compound; symmetry; system; method; bulk modulus [GPa]
LaCoPtSi2; P4/nmm; on the lattice of LaIrPtSi2; SevenNet-l3i5 (machine-learned potential); 99
Co₂VSi₂; I4/mmm; on the lattice of Co2ZrSi2; r2SCAN meta-GGA; 132
Ca₂NbO₃; C2/m; -; PET-OMat-S (machine-learned potential); 123
CoNi₅Al₂; I4/mmm; -; PET-OMat-S (machine-learned potential); 180